1. FrNa2P (space group Pmmn), (100) surface, 5.0 Å film: HSE12s theoretical minimum direct band gap 0.729 eV